Computed values

[PET-MAD-S 1.6 (machine-learned potential)] ordered CdGe0.5Si0.5As2 (I-4, tetragonal): elastic constant C44 = 41.67 GPa, isotropic Poisson ratio (VRH) = 0.284, longitudinal sound velocity vl (polycrystalline) = 4.443 km s⁻¹, polycrystalline shear wave velocity = 2.439 km s⁻¹, Debye temperature from elastic constants = 278.3 K
[rVV10] ordered Zr0.5Ti0.5Se0.75S1.25 (Cm, monoclinic) (remark: doubtful: the cell and its end members may not have kept one structure): energy relative to the composition-weighted average of ZrTiS4 and ZrTiSe4 in their P2/m forms = 6.949 meV per atom